First-principles data

According to r²SCAN + spin-orbit coupling, conduction-band electrons in cubic cesium strontium chloride has a thermopower S with 1e+18 carriers/cm³ at room temperature of -382 uV/K, a thermopower S with 1e+19 carriers/cm³ at room temperature of -194 uV/K and a thermopower S with 1e+20 carriers/cm³ at room temperature of -59 uV/K.

According to r2SCAN, Na5AuO4 in C2/m has a mass-specific isochoric heat capacity at 298 K of 0.560 J g⁻¹ K⁻¹.